Task: estimate the r²SCAN result for an unsupported 0.7-nm-thick nanosheet with (100) faces, made of Ru₂Si (Pnma, no. 62) (16 atomic planes, both surfaces ending in Ru 0.18 Å above the adjacent Si plane as cut, current in the [010] direction at 300 K, from atomic-sphere projections) (remark: magnetic here, unlike the bulk, perhaps spuriously; functionals differ widely on its moments).
Answer: layer-resolved ballistic conductance fraction (layer 7 from the top, Ru plane) 6.6 % and layer-resolved ballistic conductance fraction (layer 8 from the top, Si plane) 0.4 %

Task: estimate the r2SCAN on HSE06 geometries result for Hg_Si in zincblende SiGe (F4̄3m, no. 216) (an ordered alloy, charge -1, spin 1/2, about Cs symmetry, nucleus: Si with 4 Ge at 2.39 to 2.41 Å, 6.15 Å from the atom with the most spin, mean of 2 alike) (remark: sensitive to the k-mesh).
Answer: Voronoi atomic spin population ρ 0.029 electrons

Q: What does r²SCAN give for an In atom (with a share of the trapped electrons; neighbours O at 2.05, 2.14, 2.34 and 2.41 Å; nearest metal Ga at 2.78 Å; 1.84 Å from the defect) at an O vacancy (charge 0; the missing O was bonded to 3 In and 1 Ga; nearest metals Ga at 1.6 Å, In at 1.8 Å, In at 2.6 Å, In at 2.7 Å and Ga at 3.2 Å) in amorphous In-Ga-Zn oxide (In:Ga:Zn = 1:4:1) (remark: such values missed their lab check, which had only other elements; a learned potential made the glass; the sign means little, as η is near 1)?
A: The ¹¹⁵In quadrupolar coupling constant C_Q is -169 MHz and the EFG asymmetry parameter η is 0.90.

Q: What does r2SCAN+rVV10 give for Mg_5 on bare Ge(100)-p(2×2) with tilted (buckled) dimers (lowest in energy among the heaped or upright isomers) (remark: may include a change of the surface itself; an atom lies within the surface)?
A: The minimum Mg-Mg interatomic distance in the cluster is 2.89 Å, the closest contact with a surface Ge atom is 2.59 Å, the total Hirshfeld spin moment of the cluster is 0.0 μ_B and the binding energy of the cluster to the surface, relative to the free cluster in the same frozen geometry (positive if bound) is 8.12 eV.

Task: estimate the r2SCAN on r2SCAN+rVV10 geometries result for a surface W atom (bonded to 10 W, and to Si of the adsorbate; level with the adsorbate-free surface's top heavy atom; one of 2 alike) beside the adsorbed product of the step SiH2* → SiH* + H* (earlier: SiH4 dissociates at its bond to H, then the fragment gives H to the face) on bare W(110) (coverage 0.88 per nm²) (remark: the product may have lower forms).
Answer: Bader charge on W in the ground state -0.03 e, Bader charge on core-ionised W, counting the hole's positive charge -0.69 e and max–min spread in initial-state W 4f7/2 chemical shifts among like atoms 0.28 eV

Q: What does LAK on r2SCAN geometries give for C2/m β-Ga₂O₃ with 8.33% Re-for-Ga substitution (3.2×10²¹ dopants per cm³) (ordered array of neutral impurities, 6 nearest-neighbor O, pure host's r2SCAN lattice, spin-orbit coupling neglected) (remark: not checked against measurements; one dopant per cell can't show mixed charge states; dopant states pin the Fermi level, so the carrier count is an estimate)?
A: The free-electron count per dopant is 0.10.

Q: What does r²SCAN give for an O atom (bonded to 3 Ga; 3.96 Å from the defect) at an O vacancy (charge 0; the missing O was bonded to 1 In and 2 Ga; nearest metals Ga at 1.3 Å, Ga at 1.4 Å, In at 2.6 Å, Ga at 3.3 Å and In at 3.7 Å) in amorphous indium-gallium oxide (1:5 In:Ga) (remark: not checked against measurements; a learned potential made the glass; with the core hole its sign may differ)?
A: The O 1s binding energy shift in the initial-state approximation, relative to the O mean in the pristine film is -0.02 eV and the initial-state O 1s core-level shift (CLS) from the same atom's binding energy in the pristine structure is 0.10 eV.

Task: estimate the PBEsol on HSE06 geometries result for Al_Si–V_O in zircon (ZrSiO₄) (charge +2, spin 1/2, about C1 symmetry, nucleus: O with 2 Zr at 2.18 to 2.24 Å and 1 O at 2.45 Å, with the most spin).
Answer: isotropic hyperfine interaction with the oxygen-17 nucleus -25.4 MHz, axial component of the ¹⁷O hyperfine tensor, (A∥ − A_iso)/2 -117 MHz, nuclear quadrupole coupling constant of ¹⁷O -13.8 MHz and Voronoi atomic spin population ρ 0.826 electrons

Q: What does PBEsol give for Hf₀.₅Zr₀.₅O₂:(Y,P) in the polar Pca2₁ phase, on 3.12% and 3.12% of cation sites respectively (zero stress, single Hf₁₅Zr₁₅YPO₆₄ SQS, single domain, axis 1 ∥ long axis, axis 3 ∥ P (fluorite reference)) (remark: not checked against measurements)?
A: The stress-form piezoelectric constant (e33) is -1.23 C/m2, the stress-form piezoelectric constant (e31) is -1.57 C/m2, the stress-form piezoelectric constant (e32) is -1.50 C/m2, the stress-form piezoelectric constant (e15) is -0.18 C/m2 and the stress-form piezoelectric constant (e24) is 0.71 C/m2.

Task: estimate the r²SCAN result for an O atom (bonded to 1 Ga and 3 Zn at 1.89 to 2.12 Å) in amorphous phase of In-Ga-Zn-O with 5:1:6 cation stoichiometry (non-defective cell, melt-quench realization 6) (remark: such values missed their lab check; a learned potential made the glass).
Answer: ¹⁷O QCC (C_Q) -2.19 MHz and EFG asymmetry parameter η 0.34

Task: estimate the HSE06 on r2SCAN geometries result for an O atom (bonded to 2 In and 2 Zn; 3.10 Å from the defect) at two interstitial H from a split H2 (charge 0; as one H on metal and a hydroxyl; the metals nearest to either H are Zn at 1.6 Å, Zn at 1.9 Å, Ga at 2.3 Å, Zn at 2.5 Å and In at 2.7 Å) in amorphous phase of In-Ga-Zn-O with 3:1:2 cation stoichiometry (remark: such values missed their lab check; a learned potential made the glass; includes a lasting rearrangement of the glass).
Answer: ¹⁷O QCC (C_Q) -2.04 MHz

Task: estimate the r²SCAN result for Y_Al–V_O in alpha-Al₂O₃ (R3̄c, no. 167) (most stable configuration of each charge state) (remark: not checked against measurements).
Answer: trap level Et − Ev (1+/2+) 2.49 eV, ∂(ε(+2/+1) − E_VBM)/∂P -18 meV/GPa and shift per unit pressure of the (+2/+1) trap depth measured from the conduction band edge, EC − ET 68 meV/GPa

Q: What does r2SCAN ΔSCF on r2SCAN+rVV10 geometries give for a Si atom (in C3H9Si; bonded to 3 C, and to 3 Ru of the surface) of the adsorbed product of the step SiMe3(NMe2) → SiMe3* + NMe2* on clean (0001) surface of ruthenium (adsorbed at a surface density of 0.99 × 10¹⁴ per cm²) (remark: its lab check passed, but had no case like this; the product may have lower forms)?
A: The Si 2p3/2 core-level binding energy (CLBE, Fermi-level reference, aligned to one measured peak) is 99.74 eV.

Q: What does RPBE//rev-vdW-DF2 give for the surface reaction SiH₂I₂(ads) → SiHI₂(ads) + H(ads) on Ni/Si-terminated NiSi(111) initially covered with CO at 8.6 per nm² (surface cell area 1.16 nm²) (remark: not checked against measurements; the surface itself rearranges; it may split as it lands; the layer rearranges into a higher form than its reference, and a lower one may exist)?
A: The ΔrE for separately adsorbed species is 1.03 eV.

Task: estimate the binary-encounter-Bethe (BEB) theory on G0W0 levels//ωB97X-D3(BJ) result for gaseous GaH(OH) (name: hydrido(hydroxo)gallium) (remark: not checked against measurements).
Answer: total electron impact ionisation cross-section at 10 eV 0.190 Å², total electron impact ionisation cross-section at 12 eV 0.432 Å², total electron impact ionisation cross-section at 15 eV 1.14 Å², total electron impact ionisation cross-section at 20 eV 2.35 Å², total electron impact ionisation cross-section at 30 eV 3.95 Å² and total electron impact ionisation cross-section at 50 eV 5.40 Å²

Q: What does optB88-vdW//rev-vdW-DF2 give for the Si₂H₆* → SiH₃SiH₂* + H* step on Si-terminated NbSi₂(101̄2) at a N(CH₃)₂ precoverage of 3.9 nm⁻² (surface cell area 1.53 nm²) (remark: not checked against measurements; the layer rearranges into a higher form than its reference, and a lower one may exist; an adsorbed state may be short-lived; the surface itself rearranges)?
A: The ΔrE for separately adsorbed species is -0.88 eV.

Task: estimate the G0W0@r2SCAN + r2SCAN relaxation energies result for interstitial Au in luzonite Ga3AlAs4 (P-43m) (an ordered alloy) (remark: a lower state may be missing; spin-orbit coupling matters here, and is left out; less sure for a partly filled d or f shell; not converged with the cell's size; not checked against measurements).
Answer: trap level Et − Ev (1-/1+) 1.34 eV

Task: estimate the optB88-vdW//rev-vdW-DF2 result for the reaction SiBr2* → SiBr* + Br* on Sc/Si-terminated ScSi(010) (axes c < a < b) (remark: the same calculation in rev-vdW-DF2 missed its lab check; no saddle was found on the path).
Answer: maximum energy along the proposed reaction path, relative to the adsorbed reactant 0.00 eV and E_max of the proposed path vs. gas-phase reactant -3.47 eV

Task: estimate the ωB97M-V/C-PCM//B3LYP-D4 result for Si–O bond cleavage in Si(OSiH₃)(OH)₂-OH (SiO₂ cluster model) by two HF molecules in aqueous solution (explicit solvation by 3 extra waters, 1 molar etchant in preassociated form, associative channel) (remark: this method missed its lab check).
Answer: Gibbs free energy of activation ΔG‡ at 25 °C for the greatest climb from the reactants or any previously reached minimum 66.4 kJ mol⁻¹ and log₁₀(k_TST/s⁻¹) per bond (25 °C, [preassociated etchant] = 1 M) 1.2

Q: What does r²SCAN give for zinc blende Al0.75Sc0.25N with compensating vacancies on 2.08% of the cation sites and compensating vacancies on 2.08% of the N sites (stress-free, one quasi-random Al35Sc12N47 cell) (remark: not checked against measurements)?
A: The relative energy with respect to the wurtzite phase is 124.7 meV per formula unit.

Task: estimate the r2SCAN with half a core hole result for an O atom (neighbours Ga at 1.96 Å (which has 5 O), Ga at 2.02 Å (5 O), In at 2.14 Å (5 O), Ga at 2.24 Å (6 O)) in amorphous indium-gallium oxide (1:2 In:Ga) (quenched structure 1, no defects, broadening of 1 eV, energy axis shifted so the ZnO peak matches experiment) (remark: such values missed their lab check; a learned potential made the glass).
Answer: O K-edge absorption onset at a cross section of 0.25 Mb 532.39 eV, O K-edge absorption centroid position in the 528–548 eV window 538.79 eV, photon energy of the 1st of 3 absorption maxima at the oxygen K edge 534.9 eV, O K-edge absorption peak energy (2nd of 3 peaks) 539.8 eV and energy position of peak 3 of 3 in the O K-edge absorption spectrum 543.7 eV

Task: estimate the r2SCAN + Kubo-Greenwood on PBEsol geometries result for randomly distributed substitutional Re on Cu sites in Cu (Fm3̄m, no. 225) (mean over directions with stationary atoms, 12.0 defects for every 100 sites of the host lattice).
Answer: residual resistivity ρ0 149 μΩ cm and residual resistivity per unit defect concentration 12 μΩ cm per % of sites

Q: What does HSE06-D3(BJ)//r2SCAN+rVV10 with a ωB97M-V cluster correction give for the etch step (*O)3SiCl + HF(g) + HF(g) → (*O)2SiClF + *OH + HF(g) (HF breaking the Si-O back bond, with a second HF as the proton's relay) on α-cristobalite SiO2(101) with 4.9 Cl per nm² (1.63 nm² cell) (remark: not checked against measurements; a better way to the gas may need less)?
A: The desorption energy of the gas-phase product is 0.17 eV.

Q: What does r²SCAN give for an N vacancy near the interface of Al2SiO5 on GaN(0001) (6.2 Å into the GaN from interface 2, the N face, (000-1), of GaN against Al2SiO5, total charge +2, reaction: H in the N vacancy → the vacancy + H on a nearby anion) (remark: one path at one site in one model; not checked against measurements)?
A: The forward activation energy is 2.25 eV.